Simulation summary

compound  space group  system  observed  theory  remark  formation energy per atom [eV per atom]
Ga₂TeSe  Cm, #8  -  -  PET-OMat-S+D3(BJ) (machine-learned potential)  -  -0.4
tetragonal strontium zirconate  I4/mcm, #140  -  SrZrO3 (Pnma): formation enthalpy -1767.3 kJ/mol (298 K)  DFT (r2SCAN)  -  -3.6
LaNbO4  I41/a  -  -  DFT-PBE  -  -3.2
Sr₂PH  P3m1, #156  -  -  PET-OMAD-S (machine-learned potential)  -  -0.8
Mn2CoAu  P4/mmm  -  -  SevenNet-0 (machine-learned potential)  not the ground state; doubtful: it relaxed to a cell whose proportions differ from the given one's by over 8%  0.1
intermetallic In₃PbAl₈  P-3m1, #164  -  -  DFT (LDA)  -  0.2
Cd₂HgSe₂S  P3m1, #156  -  -  DFT-PBE  -  -0.5
Rb₄PdPtCl₈ (rubidium palladium platinum chloride)  I4/mmm, #139  -  -  PET-MAD-S 1.6 (machine-learned potential)  -  -1.6
HfPtSe₃Te  Pm, #6  -  -  rev-vdW-DF2  -  -0.7
MoGeSi  I4mm, #107  -  -  DFT-PBE  doubtful: it includes the strain energy of another functional's geometry  -0.3
Cs₂Se₃ (cesium selenide)  Cmc2₁, #36  -  -  revPBE  doubtful: it includes the strain energy of another functional's geometry  -0.8
Ga2LuScO6  Cm  -  -  DFT-PBEsol  doubtful  -2.7
ScGa3N4  Pm-3m  -  -  SevenNet-l3i5 (machine-learned potential)  -  -0.5
Mg₂SnSiN₄  Pc, #7  -  -  DFT (LDA)  doubtful: it includes the strain energy of another functional's geometry  -1.1
intermetallic LiBi₂  Cmcm, #63  -  -  DFT-PBEsol  -  -0.2
niobium carbide  P6₃/mmc, #194  -  NbC (NaCl type, Fm-3m): formation enthalpy -33.6 kcal/mol, or -0.729 eV/atom (298 K)  MACE-MPA-0 (machine-learned potential)  -  -0.4
SnHfO₃ (tin hafnium oxide)  R-3, #148  ultrathin sheet, number of layers: 1  -  rev-vdW-DF2  -  -2.7
Al₄As₃PO₁₆  I-4, #82  -  -  MACE-MPA-0+D3(BJ) (machine-learned potential)  -  -2.3
Li₂Nb₂N₃F₃  C2, #5  -  -  DFT-PBEsol  -  -1.8
SnPt₃S₄Se₄  P2/m, #10  -  -  rVV10  -  -0.4
tungsten carbide  P6₃/mmc, #194  -  WC (P-6m2): formation enthalpy -38.07 kJ/mol (298 K)  DFT (LDA)  doubtful: it includes the strain energy of another functional's geometry  0.0
α-molybdenum trioxide  Pnma, #62  ultrathin sheet, number of layers: 1  -  DFT (LDA)  doubtful: it includes the strain energy of another functional's geometry  -2.0
Bi₃SbSeS₂Te₃  Cm, #8  -  -  PBE+D3(BJ)  -  -0.3
BaLa₂HfO₆ (barium lanthanum hafnium oxide)  P2₁/c, #14  -  -  SevenNet-l3i5+D3(BJ) (machine-learned potential)  -  -3.4
Al₃As₂PO₁₂  C2, #5  -  -  DFT (LDA)  doubtful: it includes the strain energy of another functional's geometry  -2.4
orthorhombic iron ditelluride  -  -  formation enthalpy -17.3 kcal/mol (ε, 298 K)  SevenNet-l3i5 (machine-learned potential)  -  -0.2
ScIn₃O₆ (scandium indium oxide)  R3, #146  -  -  SevenNet-l3i5 (machine-learned potential)  -  -2.0
MgY₂GeSb  Pmc2₁, #26  -  -  PW91  doubtful: it includes the strain energy of another functional's geometry  -0.8
WMoTe₄ (tungsten molybdenum telluride)  Cm, #8  ultrathin sheet, number of layers: 1  -  MACE-MPA-0 (machine-learned potential)  doubtful: it includes the strain energy of another functional's geometry  -0.2
MnCoGe₂ (manganese cobalt germanide)  C2/m, #12  -  -  DFT (LDA)  doubtful: it includes the strain energy of another functional's geometry  -0.2
intermetallic TiWAl₂Sn₂  Cc, #9  -  -  PET-OMAD-S (machine-learned potential)  -  0.0
NaLiH₈N₆C₆O₈  P1, #1  -  -  MACE-MPA-0 (machine-learned potential)  doubtful: it includes the strain energy of another functional's geometry  -1.0